Task: estimate the HSEsol result for BaLaHfIrS6 (P21, No. 4).
Answer: magnetization M 0.00 μB/atom

Q: What does PBEsol give for CaHf3S6 (C2/m)?
A: The magnetization M is 0.00 μB/atom.

Task: estimate the r²SCAN+rVV10 result for KSrP (P4/nmm, No. 129).
Answer: crystal density 2.47 g cm⁻³, energy relative to competing phases 60 meV atom⁻¹ and cohesive energy per atom 3.01 eV/atom

Q: What does r²SCAN+rVV10 give for Pt2InAs (P-6m2)?
A: The magnetization M is 0.00 μB/atom.

Q: What does r²SCAN give for Cs4GaAlBi4 (P21/m, No. 11) (element: Bi)?
A: The mean Bi 4f7/2 core-level shift due to screening is 0.24 eV.

Q: What does r²SCAN give for the TlPb2LaSnSe4S(0001) surface (P63mc, No. 186)?
A: The γ_surf is 0.16 J m⁻².

Q: What does Boltzmann equation in r²SCAN give for YTiO3F (C2/m, No. 12)?
A: The wave-like tunneling fraction of the lattice thermal conductivity at 300 K from the Boltzmann transport equation with r2SCAN is 11.00 %, the lattice thermal conductivity anisotropy ratio κ_max/κ_min at 300 K (BTE, r2SCAN) is 2.49, the lattice contribution to the thermal conductivity along the least conducting axis at 300 K, calculated by solving the BTE with the r²SCAN functional is 2.45 W/(m K), the average relative linewidth ⟨Γ/ω⟩ at 300 K from the r2SCAN phonon Boltzmann equation is 3.10 % and the mean phonon thermal conductivity at 300 K calculated with the r2SCAN functional is 4.2 W/(m K).

Task: estimate the r²SCAN+U result for Ta2V4O9 (P-3c1, No. 165).
Answer: calculated absorption onset relative to the band gap 0.10 eV, double refraction for 589 nm light 1.249 and optical constant n at 589 nm 3.00

Q: What does r²SCAN+rVV10 give for ruarsite (RuAsS)?
A: The shear modulus of elasticity is 117 GPa and the elastic modulus (E) is 285 GPa.

Task: estimate the PBEsol result for PrZn2N2 (P-3m1, No. 164).
Answer: K_0 145 GPa

Q: What does r²SCAN give for CdZn3B6O13 (R3m, No. 160)?
A: The mean refractive index change per unit pressure is -0.40 10⁻³ per GPa, the maximum stress-optic coefficient is 3.98 per TPa, the maximum acousto-optic figure of merit M_2 for longitudinal waves is 0.26 10⁻¹⁵ s³/kg and the max. Brillouin FOM (n⁷p²/ρv) is 4.0 10⁻⁹ m² s/kg.

Task: estimate the r²SCAN result for CaHgTi2O6 (Pmn21, No. 31).
Answer: K_0 132 GPa

Task: estimate the PBEsol result for the (114) surface of PdHgAs (I4/mmm).
Answer: γ_surf 0.72 J m⁻²

Task: estimate the r²SCAN result for CaPbS2 (I41/amd).
Answer: K_0 59 GPa

Q: What does HSE06 give for GaAs (P42/mnm)?
A: The calculated minimum direct band gap is 1.49 eV.
Measurements on GaAs (sphalerite, F-43m) find a band gap of 1.43 eV (at Γ).

Q: What does r²SCAN give for ScZr4B6C2 (R-3m, No. 166)?
A: The shear modulus of elasticity is 204 GPa and the elastic modulus (E) is 470 GPa.